Relaxed structures from a DFT study of these cases:
- MoCl5 adsorbed on a full inhibitor layer of (dimethylamino)dimethyl(3,3,3-trifluoropropyl)silane (bound by SiMe2(C2H4CF3)(NMe2) + H* → SiC5H10F3* + C2H7N; 1.8 per nm²) on amorphous Al2O3 with 7.2 OH per nm²
- the reaction MoCl5 → MoCl4* + Cl* at a full inhibitor layer of (dimethylamino)dimethyl(3,3,3-trifluoropropyl)silane (bound by SiMe2(C2H4CF3)(NMe2) + H* → SiC5H10F3* + C2H7N; 1.8 per nm²) on amorphous Al2O3 with 7.2 OH per nm²
- the reaction O-H* + MoCl5 → O-MoCl4* + HCl at a full inhibitor layer of (dimethylamino)dimethyl(3,3,3-trifluoropropyl)silane (bound by SiMe2(C2H4CF3)(NMe2) + H* → SiC5H10F3* + C2H7N; 1.8 per nm²) on amorphous Al2O3 with 7.2 OH per nm²
- the reaction O-[C5H10F3Si]* + MoCl5 → O-MoCl4* + [C5H10F3Si]Cl at a full inhibitor layer of (dimethylamino)dimethyl(3,3,3-trifluoropropyl)silane (bound by SiMe2(C2H4CF3)(NMe2) + H* → SiC5H10F3* + C2H7N; 1.8 per nm²) on amorphous Al2O3 with 7.2 OH per nm²
- MoCl5 adsorbed on a full inhibitor layer of (dimethylamino)dimethyl(3,3,3-trifluoropropyl)silane (bound by SiMe2(C2H4CF3)(NMe2) + H* → SiC5H10F3* + C2H7N; 1.8 per nm²), less one molecule per cell, on amorphous Al2O3 with 7.2 OH per nm²
- the reaction O-H* + MoCl5 → O-MoCl4* + HCl at a full inhibitor layer of (dimethylamino)dimethyl(3,3,3-trifluoropropyl)silane (bound by SiMe2(C2H4CF3)(NMe2) + H* → SiC5H10F3* + C2H7N; 1.8 per nm²), less one molecule per cell, on amorphous Al2O3 with 7.2 OH per nm²
- the reaction MoCl5 → MoCl4* + Cl* at a full inhibitor layer of (dimethylamino)dimethyl(3,3,3-trifluoropropyl)silane (bound by SiMe2(C2H4CF3)(NMe2) + H* → SiC5H10F3* + C2H7N; 1.8 per nm²), less one molecule per cell, on amorphous Al2O3 with 7.2 OH per nm²
- the reaction O-[C5H10F3Si]* + MoCl5 → O-MoCl4* + [C5H10F3Si]Cl at a full inhibitor layer of (dimethylamino)dimethyl(3,3,3-trifluoropropyl)silane (bound by SiMe2(C2H4CF3)(NMe2) + H* → SiC5H10F3* + C2H7N; 1.8 per nm²), less one molecule per cell, on amorphous Al2O3 with 7.2 OH per nm²

They can include metastable forms and reference structures, such as a clean host or a free molecule. Learned potentials proposed many of the starting structures, and made any amorphous part.

A slab (Al36C5Cl4F3H22MoO61Si, net moment 1 μB), relaxed in r2SCAN+rVV10 with the first 52 atoms held:
133
Lattice="10.3634 0 0 -0.0736 10.699 0 0 0 30" pbc="T T F"
H 0.559 4.656 6
H 9.607 0.713 6.199
H 5.632 10.403 6.731
O 0.467 5.129 6.829
O 9.748 10.666 6.761
H 9.216 6.821 7.071
O 5.081 10.394 7.52
H 5.85 3.325 7.611
H 1.074 0.032 7.696
O 8.667 6.339 7.703
O 9.895 2.857 7.856
O 7.309 9.059 7.923
O 7.394 1.112 8.008
O 5.21 2.731 8.013
O 2.407 3.369 8.13
Al 9.449 4.684 8.081
Al 1.776 5.05 8.104
O 2.843 6.349 8.106
Al 8.641 10.293 8.097
O 1.708 0.529 8.281
Al 1.059 2.227 8.485
Al 5.694 1.061 8.626
O 7.882 4.029 8.639
O 9.609 8.793 8.656
Al 8.473 2.212 8.85
Al 5.698 9.097 8.78
Al 8.071 7.672 8.858
O 3.776 9.044 9.201
Al 3.864 3.176 9.336
O 0.419 4.942 9.326
O 9.387 0.712 9.424
Al 3.141 7.388 9.432
O 4.031 1.361 9.509
O 6.329 7.542 9.528
Al 2.936 10.63 9.5
O 5.972 10.427 9.972
Al 6.879 4.149 10.114
O 0.801 2.328 10.245
O 5.134 4.168 10.174
Al 10.305 8.272 10.16
O 1.593 7.613 10.329
O 9.011 7.104 10.36
O 7.605 2.534 10.503
O 2.728 4.054 10.619
Al 0.226 0.58 10.739
O 4.096 6.629 10.674
Al 0.954 4.024 10.781
O 1.936 10.629 10.955
O 7.274 5.504 11.122
Al 5.875 6.843 11.183
O 9.971 9.604 11.252
Al 4.009 4.947 11.604
Al 5.892 10.111 11.639
Al 8.886 5.933 11.718
O 10.063 4.552 11.964
Al 8.022 1.82 12.094
Al 1.995 7.256 12.065
O 9.75 1.321 12.227
O 6.385 8.448 12.197
O 4.394 10.531 12.507
O 6.88 0.556 12.579
O 2.485 5.648 12.571
O 5.232 5.979 12.616
O 0.29 7.434 12.665
Al 2.555 10.42 12.675
O 4.523 3.563 12.766
Al 10.111 9.134 12.89
O 2.752 8.543 13.012
O 7.648 3.114 13.196
O 2.316 1.433 13.332
O 8.62 5.939 13.532
O 0.889 10.232 13.542
Al 0.398 1.217 13.745
Al 3.505 2.591 13.843
Al 6.023 3.335 13.785
Al 9.669 4.384 13.842
Al 7.09 8.496 13.882
Al 5.399 0.24 14.014
O 8.84 8.636 13.953
Al 2.284 5.349 14.317
Al 5.156 6.136 14.32
O 0.306 2.931 14.378
O 5.075 1.895 14.492
O 0.573 5.539 14.545
Al 9.984 7.057 14.453
H 1.242 3.26 14.696
O 2.652 3.748 14.807
O 6.493 7.155 14.825
Al 2.874 8.315 14.825
O 6.636 9.984 14.785
O 6.051 4.714 14.898
O 3.507 6.598 14.851
O 3.901 9.875 14.936
O 9.407 0.944 14.973
Al 7.633 5.657 15.22
O 1.06 8.092 15.198
O 8.657 4.161 15.375
Al 8.041 10.655 15.686
H 0.74 8.754 15.831
Al 9.119 2.528 15.917
O 8.918 6.81 15.914
H 3.953 10.208 15.851
O 7.551 1.557 16.332
H 8.648 7.652 16.346
O 8.51 9.394 16.775
O 3.126 8.275 16.856
Cl 1.461 0.158 16.986
H 6.873 1.761 16.978
F 6.922 5.722 17.285
O 9.99 2.634 17.382
H 9.139 9.552 17.485
H 9.371 5.206 17.64
Cl 4.5 0.237 17.937
F 7.15 3.719 18.107
Mo 2.717 9.32 18.135
C 7.426 5.005 18.393
C 8.876 5.289 18.607
H 8.929 6.338 18.909
Si 9.969 2.613 19.006
Cl 0.703 8.504 18.979
H 2.092 2.662 19.141
H 9.023 0.345 19.317
H 7.72 1.538 19.378
F 6.643 5.361 19.404
C 9.526 4.356 19.632
C 8.756 1.348 19.663
C 1.285 2.214 19.725
H 1.459 1.136 19.773
H 0.103 4.831 19.929
Cl 3.709 8.658 20.084
H 8.926 4.303 20.546
H 1.357 2.596 20.747
H 8.793 1.322 20.756

A slab (Al36C5F3H23O61Si), relaxed in r2SCAN+rVV10 with the first 52 atoms held:
129
Lattice="10.3634 0 0 -0.0736 10.699 0 0 0 27.5" pbc="T T F"
H 0.559 4.656 6
H 9.607 0.713 6.199
H 5.632 10.403 6.731
O 0.467 5.129 6.829
O 9.748 10.666 6.761
H 9.216 6.821 7.071
O 5.081 10.394 7.52
H 5.85 3.325 7.611
H 1.074 0.032 7.696
O 8.667 6.339 7.703
O 9.895 2.857 7.856
O 7.309 9.059 7.923
O 7.394 1.112 8.008
O 5.21 2.731 8.013
O 2.407 3.369 8.13
Al 9.449 4.684 8.081
Al 1.776 5.05 8.104
O 2.843 6.349 8.106
Al 8.641 10.293 8.097
O 1.708 0.529 8.281
Al 1.059 2.227 8.485
Al 5.694 1.061 8.626
O 7.882 4.029 8.639
O 9.609 8.793 8.656
Al 8.473 2.212 8.85
Al 5.698 9.097 8.78
Al 8.071 7.672 8.858
O 3.776 9.044 9.201
Al 3.864 3.176 9.336
O 0.419 4.942 9.326
O 9.387 0.712 9.424
Al 3.141 7.388 9.432
O 4.031 1.361 9.509
O 6.329 7.542 9.528
Al 2.936 10.63 9.5
O 5.972 10.427 9.972
Al 6.879 4.149 10.114
O 0.801 2.328 10.245
O 5.134 4.168 10.174
Al 10.305 8.272 10.16
O 1.593 7.613 10.329
O 9.011 7.104 10.36
O 7.605 2.534 10.503
O 2.728 4.054 10.619
Al 0.226 0.58 10.739
O 4.096 6.629 10.674
Al 0.954 4.024 10.781
O 1.936 10.629 10.955
O 7.274 5.504 11.122
Al 5.875 6.843 11.183
O 9.971 9.604 11.252
Al 4.009 4.947 11.604
Al 5.89 10.124 11.644
Al 8.891 5.935 11.7
O 10.049 4.543 11.947
Al 8.022 1.816 12.086
Al 1.988 7.264 12.083
O 9.749 1.323 12.22
O 6.371 8.451 12.197
O 4.391 10.535 12.506
O 6.896 0.555 12.573
O 2.477 5.646 12.569
O 5.235 5.969 12.619
O 0.265 7.419 12.657
Al 2.554 10.388 12.688
O 4.517 3.56 12.765
Al 10.093 9.12 12.896
O 2.738 8.528 13.063
O 7.647 3.123 13.182
O 2.313 1.417 13.333
O 8.604 5.926 13.509
O 0.883 10.214 13.529
Al 0.41 1.195 13.719
Al 3.497 2.583 13.832
Al 6.018 3.335 13.771
Al 9.659 4.354 13.799
Al 7.063 8.509 13.879
O 8.814 8.611 13.959
Al 5.341 0.229 14.052
O 0.293 2.909 14.344
Al 2.261 5.351 14.315
Al 5.128 6.14 14.324
O 5.082 1.912 14.504
O 0.537 5.505 14.514
Al 9.951 7.033 14.451
H 1.244 3.251 14.661
O 2.61 3.728 14.787
O 6.486 7.146 14.809
O 6.628 10.002 14.791
O 6.047 4.712 14.905
O 3.491 6.56 14.877
Al 2.845 8.324 14.935
O 3.893 9.975 14.917
O 9.443 0.9 14.964
Al 7.636 5.624 15.098
O 0.979 8.028 15.17
O 8.655 4.137 15.345
Al 8.044 10.667 15.67
Al 9.214 2.519 15.845
O 8.854 6.735 15.943
H 3.902 10.032 15.89
H 0.851 8.319 16.082
H 8.567 7.581 16.346
O 7.648 1.585 16.376
O 2.991 8.596 16.693
H 6.855 1.944 16.777
O 8.466 9.412 16.794
H 0.913 5.59 17.071
O 10.229 2.59 17.226
H 3.038 7.84 17.278
H 2.326 4.562 17.386
H 8.95 9.634 17.591
F 6.349 3.877 17.83
C 1.417 4.981 17.827
H 8.649 4.958 18.097
Si 0.271 3.626 18.41
H 1.708 5.631 18.658
H 8.14 2.433 18.965
C 9.026 4.433 18.982
C 6.581 3.796 19.175
H 1.983 2.2 19.481
C 8 3.401 19.459
F 5.696 2.894 19.649
F 6.245 4.991 19.687
H 9.181 5.198 19.747
C 1.058 2.679 19.811
H 0.397 1.892 20.185
H 8.076 3.224 20.534
H 1.306 3.336 20.648

A slab (Al36C5Cl5F3H23MoO61Si, net moment 1 μB), relaxed in r2SCAN+rVV10 with the first 52 atoms held:
135
Lattice="10.3634 0 0 -0.0736 10.699 0 0 0 30" pbc="T T F"
H 0.559 4.656 6
H 9.607 0.713 6.199
H 5.632 10.403 6.731
O 0.467 5.129 6.829
O 9.748 10.666 6.761
H 9.216 6.821 7.071
O 5.081 10.394 7.52
H 5.85 3.325 7.611
H 1.074 0.032 7.696
O 8.667 6.339 7.703
O 9.895 2.857 7.856
O 7.309 9.059 7.923
O 7.394 1.112 8.008
O 5.21 2.731 8.013
O 2.407 3.369 8.13
Al 9.449 4.684 8.081
Al 1.776 5.05 8.104
O 2.843 6.349 8.106
Al 8.641 10.293 8.097
O 1.708 0.529 8.281
Al 1.059 2.227 8.485
Al 5.694 1.061 8.626
O 7.882 4.029 8.639
O 9.609 8.793 8.656
Al 8.473 2.212 8.85
Al 5.698 9.097 8.78
Al 8.071 7.672 8.858
O 3.776 9.044 9.201
Al 3.864 3.176 9.336
O 0.419 4.942 9.326
O 9.387 0.712 9.424
Al 3.141 7.388 9.432
O 4.031 1.361 9.509
O 6.329 7.542 9.528
Al 2.936 10.63 9.5
O 5.972 10.427 9.972
Al 6.879 4.149 10.114
O 0.801 2.328 10.245
O 5.134 4.168 10.174
Al 10.305 8.272 10.16
O 1.593 7.613 10.329
O 9.011 7.104 10.36
O 7.605 2.534 10.503
O 2.728 4.054 10.619
Al 0.226 0.58 10.739
O 4.096 6.629 10.674
Al 0.954 4.024 10.781
O 1.936 10.629 10.955
O 7.274 5.504 11.122
Al 5.875 6.843 11.183
O 9.971 9.604 11.252
Al 4.009 4.947 11.604
Al 5.888 10.116 11.636
Al 8.889 5.935 11.715
O 10.068 4.56 11.964
Al 8.016 1.802 12.086
Al 1.993 7.284 12.078
O 9.736 1.309 12.203
O 6.367 8.444 12.187
O 4.387 10.553 12.473
O 6.892 0.537 12.576
O 2.465 5.653 12.554
O 5.234 5.967 12.611
O 0.286 7.447 12.692
Al 2.557 10.397 12.707
O 4.49 3.587 12.792
Al 10.095 9.149 12.903
O 2.761 8.526 13.062
O 7.637 3.068 13.231
O 2.278 1.466 13.283
O 8.623 5.934 13.53
O 0.895 10.236 13.532
Al 0.388 1.222 13.71
Al 3.504 2.547 13.798
Al 6.012 3.34 13.782
Al 9.699 4.385 13.84
Al 7.064 8.505 13.863
Al 5.329 0.229 14.03
O 8.813 8.637 13.96
Al 2.256 5.421 14.287
Al 5.145 6.143 14.315
O 0.145 2.876 14.375
O 5.068 1.913 14.483
Al 9.969 7.067 14.476
O 0.56 5.528 14.566
O 2.593 3.744 14.78
O 6.494 7.15 14.796
O 6.574 9.973 14.785
O 3.772 10.089 14.833
O 9.403 0.799 14.935
H 1.677 3.363 14.916
O 6.04 4.712 14.891
O 3.506 6.548 14.859
Al 2.88 8.351 14.939
Al 7.627 5.658 15.169
O 1.026 8.049 15.216
O 8.639 4.185 15.397
Al 9.108 2.493 15.6
Al 7.999 10.611 15.67
H 3.663 10.308 15.778
O 8.875 6.798 15.944
H 0.905 8.255 16.154
O 7.618 1.585 16.284
H 8.574 7.645 16.345
O 3.22 8.591 16.647
H 6.9 1.919 16.824
O 8.359 9.392 16.847
Cl 2.821 1.544 17.019
O 10.163 2.474 17.148
F 6.6 5.832 17.3
H 3.085 7.904 17.299
H 9.054 9.588 17.485
F 6.727 3.744 17.924
H 8.914 5.697 18.067
Mo 0.881 1.831 18.321
C 6.437 4.979 18.379
Cl 0.778 10.227 18.398
F 5.139 5.006 18.672
Cl 1.17 6.863 18.826
C 8.8 5.374 19.107
H 9.182 4.353 19.16
Cl 2.064 3.464 19.395
C 7.323 5.41 19.507
H 8.527 8.509 19.504
H 6.985 6.416 19.771
Si 9.902 6.523 20.091
Cl 9.854 1.766 20.185
H 7.108 4.756 20.354
C 9.045 8.144 20.394
H 9.753 8.914 20.704
H 8.304 8.034 21.192
H 0.679 4.837 21.482
C 0.172 5.784 21.668
H 0.869 6.46 22.166
H 9.703 5.596 22.352

A slab (Al36Cl4H13MoO61, net moment 1 μB), relaxed in r2SCAN+rVV10 with the first 52 atoms held:
115
Lattice="10.3634 0 0 -0.0736 10.699 0 0 0 30" pbc="T T F"
H 0.559 4.656 6
H 9.607 0.713 6.199
H 5.632 10.403 6.731
O 0.467 5.129 6.829
O 9.748 10.666 6.761
H 9.216 6.821 7.071
O 5.081 10.394 7.52
H 5.85 3.325 7.611
H 1.074 0.032 7.696
O 8.667 6.339 7.703
O 9.895 2.857 7.856
O 7.309 9.059 7.923
O 7.394 1.112 8.008
O 5.21 2.731 8.013
O 2.407 3.369 8.13
Al 9.449 4.684 8.081
Al 1.776 5.05 8.104
O 2.843 6.349 8.106
Al 8.641 10.293 8.097
O 1.708 0.529 8.281
Al 1.059 2.227 8.485
Al 5.694 1.061 8.626
O 7.882 4.029 8.639
O 9.609 8.793 8.656
Al 8.473 2.212 8.85
Al 5.698 9.097 8.78
Al 8.071 7.672 8.858
O 3.776 9.044 9.201
Al 3.864 3.176 9.336
O 0.419 4.942 9.326
O 9.387 0.712 9.424
Al 3.141 7.388 9.432
O 4.031 1.361 9.509
O 6.329 7.542 9.528
Al 2.936 10.63 9.5
O 5.972 10.427 9.972
Al 6.879 4.149 10.114
O 0.801 2.328 10.245
O 5.134 4.168 10.174
Al 10.305 8.272 10.16
O 1.593 7.613 10.329
O 9.011 7.104 10.36
O 7.605 2.534 10.503
O 2.728 4.054 10.619
Al 0.226 0.58 10.739
O 4.096 6.629 10.674
Al 0.954 4.024 10.781
O 1.936 10.629 10.955
O 7.274 5.504 11.122
Al 5.875 6.843 11.183
O 9.971 9.604 11.252
Al 4.009 4.947 11.604
Al 5.875 10.116 11.637
Al 8.893 5.933 11.706
O 10.072 4.56 11.963
Al 8.009 1.8 12.089
Al 1.991 7.285 12.08
O 9.733 1.313 12.206
O 6.361 8.446 12.187
O 4.38 10.556 12.49
O 6.886 0.532 12.576
O 2.472 5.656 12.559
O 5.237 5.965 12.615
O 0.285 7.442 12.681
Al 2.547 10.399 12.69
O 4.486 3.594 12.807
Al 10.1 9.145 12.903
O 2.75 8.536 13.064
O 7.613 3.066 13.225
O 2.284 1.459 13.286
O 8.63 5.94 13.512
O 0.892 10.243 13.528
Al 0.388 1.227 13.719
Al 3.506 2.539 13.807
Al 6.003 3.344 13.803
Al 9.724 4.388 13.837
Al 7.069 8.514 13.86
Al 5.35 0.225 14.037
O 8.817 8.629 13.956
Al 2.261 5.421 14.293
Al 5.138 6.153 14.318
O 0.149 2.88 14.384
O 5.067 1.907 14.491
Al 9.961 7.074 14.48
O 0.565 5.541 14.565
O 2.609 3.748 14.781
O 6.493 7.154 14.79
O 6.605 9.977 14.787
O 9.399 0.813 14.938
O 6.038 4.728 14.922
O 3.502 6.562 14.864
Al 2.864 8.351 14.946
O 3.879 10 14.884
H 1.708 3.366 14.966
Al 7.641 5.665 15.1
O 0.998 8.072 15.195
O 8.628 4.191 15.356
Al 9.083 2.503 15.589
Al 8.015 10.612 15.688
O 8.851 6.778 15.94
H 3.86 10.111 15.854
H 0.854 8.402 16.093
O 7.581 1.589 16.26
H 8.568 7.617 16.367
O 3.105 8.588 16.677
Cl 2.564 1.286 16.807
H 6.884 1.892 16.844
O 8.404 9.39 16.841
O 9.979 2.558 17.213
H 3.017 7.886 17.32
H 8.98 9.61 17.581
Mo 0.946 2.18 18.228
Cl 2.237 4.105 18.192
Cl 0.474 10.654 18.824
Cl 0.429 2.708 20.387

A molecule (C5ClF3H10Si), relaxed in r2SCAN+rVV10:
20
C5ClF3H10Si
Si 0.929 0.515 0.686
C 0.101 2.173 0.825
H 0.773 2.902 1.279
H -0.794 2.104 1.448
H -0.194 2.559 -0.152
C 1.548 -0.095 2.325
H 2.244 0.617 2.769
H 0.717 -0.235 3.021
H 2.065 -1.05 2.219
F -2.703 -1.608 -1.353
C -1.589 -1.429 -2.094
F -0.99 -2.633 -2.193
F -1.994 -1.086 -3.333
C -0.677 -0.388 -1.503
C -0.199 -0.754 -0.101
H 0.165 -0.275 -2.189
H -1.234 0.551 -1.508
H -1.061 -0.89 0.563
H 0.328 -1.712 -0.127
Cl 2.562 0.735 -0.582
